DFT results

## Ir(111) with 5.9 Cl per nm² on its terrace, etch step *IrCl3 + *Cl → IrCl4(g) (the Ir is an adatom, and takes Cl from the terrace), 1.02 nm² cell
rev-vdW-DF2//r2SCAN+rVV10 results
remark: not checked against measurements
reaction energy excluding product desorption: 0.45 eV
reaction energy, final state the adsorbed product in its most stable form found: -0.01 eV

## amorphous InGaZnO4 (cooled at 3 K/ps), Zn atom (bonded to 4 O; to 5 O without the defect; 2.53 Å from the defect) at an O vacancy holding two H (charge +2; as one H on metal and a hydroxyl; the missing O was bonded to 1 In, 1 Ga and 1 Zn; nearest metals In at 2.0 Å, Ga at 2.0 Å, Zn at 2.5 Å, Zn at 2.9 Å and Ga at 2.9 Å)
DFT-r2SCAN results
remark: not checked against measurements; a learned potential made the glass; without the cell's charged background, about 0.2 eV higher per unit of positive charge; with the core hole its sign may differ
initial-state ΔBE(Zn 1s) vs. the Zn mean in the defect-free film: 0.12 eV
initial-state ΔBE(Zn 1s) vs. the same atom without the defect: 0.21 eV

## amorphous In-Ga-Zn oxide (In:Ga:Zn = 3:2:1), 12 O atoms (those within 4 Å of the defect) at an O vacancy holding one H (charge +1; as H on metal; the missing O was bonded to 2 In, 1 Ga and 1 Zn; nearest metals Ga at 1.9 Å, Zn at 2.5 Å, In at 2.7 Å, In at 3.1 Å and In at 3.6 Å)
DFT-r2SCAN results
remark: not checked against measurements; a learned potential made the glass; without the cell's charged background, about 0.2 eV higher per unit of positive charge
mean initial-state O 1s core-level shift (CLS) in binding energy vs. the same atoms without the defect: 0.12 eV

## zinc oxide, pair made of a Si-for-Zn substitution and a missing Zn atom (SiZn–VZn), charge +1, spin 1/2, about C1 symmetry, nucleus: Si with 4 O at 1.62 to 1.67 Å, part of the defect, 5.28 Å from the atom with the most spin
DD-PBE0 on HSE06 geometries results
remark: the isotropic part lacks core polarization
isotropic hyperfine constant a(²⁹Si): 0.11 MHz
A_dip(²⁹Si) (A∥ = A_iso + 2A_dip): -0.09 MHz

## the gas-phase reaction CrCp(CO)2(NO) → CrCp(CO)2 + NO
a collision-limit estimate on r2SCAN-D4//PBE0-D3(BJ) results
remark: not checked against measurements
log10 of the upper limit to the high-pressure-limit rate constant (s⁻¹) at 200 °C: -15.5
log10 of the upper limit to the high-pressure-limit rate constant (s⁻¹) at 300 °C: -9.3
log10 of the upper limit to the high-pressure-limit rate constant (s⁻¹) at 400 °C: -5.0

## Ta3Ga2 (P4/mbm), r2SCAN structure
r2SCAN + spin-orbit coupling + Boltzmann transport with a constant mean free path results
remark: the same calculation in r2SCAN missed its lab check; so anisotropic that a polycrystal's value can lie far from the mean
Hall carrier concentration n_H at 295 K (from the magnitude of the mean R_H): 2.46 ×10²² cm⁻³
μ_Hall/ℓ (T = 295 K, MFP ℓ in nm): 1.29 cm²/Vs

## bare Cu(100) following hydrogen adsorption, 1.0 × 10¹⁴ cm⁻² H added, surface unit cell of 1.01 nm²
r2SCAN+rVV10 results
pre-modification mean Bader charge of surface Cu that becomes bonded to 1 added H: -0.02 e
avg. Bader partial charge, surface Cu carrying 1 added H, after modification: 0.06 e
average initial length of the Cu–Cu back bonds left unbroken by the modification, for surface Cu atoms that bond to 1 added H: 2.499 Å
post-modification average Cu–Cu back-bond distance (unbroken bonds) at surface Cu sites with 1 added H: 2.509 Å

## amorphous In-Ga-Zn oxide (In:Ga:Zn = 1:1:4), In atom (neighbours O at 2.11, 2.16, 2.19, 2.30, 2.31 and 2.33 Å; nearest metal Zn at 3.01 Å; 4.56 Å from the defect) at an O vacancy (charge +1; the missing O was bonded to 1 Ga and 2 Zn; nearest metals Zn at 1.8 Å, Ga at 1.9 Å, Zn at 2.3 Å, Zn at 3.5 Å and Zn at 3.6 Å)
HSE06 on r2SCAN geometries results
remark: not checked against measurements; a learned potential made the glass; this method's Ga and In couplings were 30 to 70% too small in two measured radicals; the isotropic part lacks core polarization; this form is never the stable one in HSE06
¹¹⁵In Fermi contact hyperfine coupling: 53.3 MHz
smallest-magnitude eigenvalue of the In-115 hyperfine matrix: 50.1 MHz
middle eigenvalue of the In-115 hyperfine matrix (ordered by magnitude): 50.5 MHz
largest-magnitude principal value of the ¹¹⁵In hyperfine tensor: 59.2 MHz

## aluminum arsenide, Cu-for-Al substitution (CuAl)
DD-RSH-CAM results
remark: this method missed its lab check on levels
photoluminescence linewidth at 300 K for recombination of a conduction-band electron with the defect in charge state -1: 0.24 eV

## gallium nitride, Ir at an interstitial site (Ir_i), total magnetic moment 0 μB for q = +1 and 1 μB for q = 0
HISS results
total mass-weighted distortion ΔQ (+1/0): 9.64 amu^½ Å
max. atomic displacement, +1/0: 0.52 Å

## compacted SiO2 glass, one NO molecule, single-cell bottleneck, ring: 8 Si + 8 O, centre to nearest atom of unperturbed glass: 1.93 Å, shortest contact: O–O 2.39 Å
transition-state theory on r2SCAN+rVV10 results
remark: not checked against measurements; the glass is a bond-switching model; the search can miss sites where the gas takes an electron or reacts; uncertain by an order of magnitude or more; a real film may be far more permeable
decimal logarithm of the permeability P (mol m⁻¹ s⁻¹ Pa⁻¹) of that simulation cell in the dilute-gas limit at 25 °C: -32.0
decimal logarithm of the permeability P (mol m⁻¹ s⁻¹ Pa⁻¹) of that simulation cell in the dilute-gas limit at 200 °C: -26.0
decimal logarithm of the permeability P (mol m⁻¹ s⁻¹ Pa⁻¹) of that simulation cell in the dilute-gas limit at 400 °C: -22.9
decimal logarithm of the permeability P (mol m⁻¹ s⁻¹ Pa⁻¹) of that simulation cell in the dilute-gas limit at 900 °C: -19.7

## neutral He atom interacting with a neutral Rh atom in vacuum, spin treatment: unrestricted, state: lowest found
scalar-relativistic LDA results
remark: unlike r2SCAN's
N_α − N_β at R = 2 Å: 1
N_α − N_β at R = 2.2 Å: 1
N_α − N_β at R = 2.4 Å: 1
N_α − N_β at R = 2.6 Å: 1
N_α − N_β at R = 2.8 Å: 1

## AlH2* on γ-TiAl(110) with Al termination
rev-vdW-DF2 results
remark: some starts fell apart, so it may be short-lived
net QTAIM charge on the adsorbate: -0.67 e
work-function difference between the surface with and without the adsorbate, one adsorbate per 1.37 nm²: 0.19 eV
highest harmonic vibrational frequency of the adsorbate: 1820 cm^-1

## hydrogen-terminated silicon (111) surface (one H per topmost atom) after uptake of 3.5 HF per square nanometer, recoil ejection of SiF3 from the surface, T = 0 K, supercell area 1.15 nm², outward normal recoil of the whole SiF3 species, with its Si atom 0.93 Å deeper than the topmost atom and 1 Si–Si bond to the surface
r2SCAN+rVV10 on r2SCAN geometries results
remark: the same calculation in r2SCAN missed its lab check on differences between elements' cohesive energies
neutral SiF3 removal energy at frozen geometry: 3.36 eV

## fluorinated monoclinic ZrO2(-111), with 18.0 F per nm², reaction ZrBr4* → Zr vacancy + ZrBr4(g) at a top Zr atom (originally bonded to already come out onto the surface, 6.4 Å from its site, and has 6 F), in a rebuilt form of the surface, 1.33 nm² cell
HSE06-D3(BJ)//r2SCAN+rVV10 results
remark: not checked against measurements; a state may be metastable; includes a rearrangement of the surface; the surface has many rebuilt forms, and lower ones may exist; the surface is metastable, as it has a lower form
desorption energy of the volatile etch product: 2.37 eV

## neutral Mg atom interacting with a neutral I atom in vacuum, lowest-energy electronic solution found
scalar-relativistic r2SCAN results
HOMO eigenvalue at an interatomic distance of 1.8 Å: -4.08 eV
HOMO eigenvalue at an interatomic distance of 2 Å: -4.32 eV
HOMO eigenvalue at an interatomic distance of 2.2 Å: -4.57 eV
HOMO eigenvalue at an interatomic distance of 2.4 Å: -4.83 eV

## reaction Ru(dmbd)(CO)* → Ru(CO)* + dmbd* on Al-terminated RuAl(100), dmbd: 2,3-dimethylbutadiene
harmonic transition-state theory on r2SCAN+rVV10//rev-vdW-DF2 results
remark: the same calculation in rev-vdW-DF2 missed its lab check on barriers; a much lower path may exist; only an estimate, as no saddle converged
decadic logarithm of the forward rate coefficient in s⁻¹ at 200 °C: -5.8
decadic logarithm of the forward rate coefficient in s⁻¹ at 300 °C: -2.4
decadic logarithm of the forward rate coefficient in s⁻¹ at 400 °C: 0.0
base-10 logarithm of the per-site reverse rate constant in s⁻¹ at 300 °C and unit coverages: 8.4

## gas-phase DEA reaction e⁻ + SrF → Sr + F⁻
ωB97M-V//ωB97X-D3(BJ) results
remark: not checked against measurements
minimum energy thermochemically required for the reaction at 0 K: 2.06 eV

## gas-phase reaction CH3C(O)OH + SiCl(OSiH3)3 → HCl + Si(OSiH3)3(OC(O)(CH3)), second reactant: a molecular model of a chloride; surface modeled: silica
transition-state theory with Eckart tunneling on r2SCAN-D4//ωB97X-D3(BJ) results
remark: not checked against measurements
log₁₀ of the second-order rate constant (cm³ molecule⁻¹ s⁻¹) in the infinite-pressure limit at 100 °C: -25.8
log₁₀ of the second-order rate constant (cm³ molecule⁻¹ s⁻¹) in the infinite-pressure limit at 200 °C: -23.9
log₁₀ of the second-order rate constant (cm³ molecule⁻¹ s⁻¹) in the infinite-pressure limit at 300 °C: -22.5
log₁₀ of the second-order rate constant (cm³ molecule⁻¹ s⁻¹) in the infinite-pressure limit at 400 °C: -21.6

## aqueous conversion of [AsO2(HO2)2(OH)]²⁻ (trigonal bipyramidal, singlet, ligand bound by 2 O, protonated at O ×2) to [AsO(HO2)2(OH)3]²⁻ (octahedral, singlet, ligand bound by 2 O, protonated at O ×2), balanced by liquid water; ligand, in any protonation state: peroxide
PBE0-D3(BJ)/SMD//B3LYP-D4 with no outer waters results
remark: not checked against measurements
Gibbs energy change under standard-state conditions at 25 °C: 24.2 kJ mol⁻¹

## the gas-phase dissociative ionization e⁻ + Mo(CO)2(NH3) → Mo(CO)(NH3) + CO⁺ + 2 e⁻
r2SCAN-D4//ωB97X-D3(BJ) results
remark: not checked against measurements; a ground state's spin is unsure
minimum energy thermochemically required for the reaction at 0 K: 15.91 eV

## Mo(110) with 8.0 F per nm² on its terrace, etch step *MoF4 + *F → MoF5(g) (the Mo is an adatom, and takes F from the terrace), 1.12 nm² cell
r2SCAN+rVV10 results
remark: not checked against measurements; a higher saddle may lie on the way; the open-shell product is less sure
E_a,overall (largest rise from any state to a later one, incl. desorption): 4.58 eV

## gaseous NbMe4⁺, cation of: tetramethylniobium
ωB97M-V//ωB97X-D3(BJ) results
multiplicity of the most stable spin state: 1

## first transition state in the aqueous cleavage of the Zr-N bond of Zr(OH)3-NHZr(OH)3 (a cluster model of the oxidised surface of a nitride of Zr) by HF2⁻, 3 further explicit waters, etchant at 1 mol/L, a path on which the metal first binds the new group; at this point: Zr-F forms
B3LYP-D4/C-PCM results
Zr–N(leaving group) distance: 2.280 Å
imag. freq. (abs. value): 106 cm^-1
zirconium–fluorine separation along the forming bond: 3.073 Å
attack angle relative to the bond to the leaving group: 87 degrees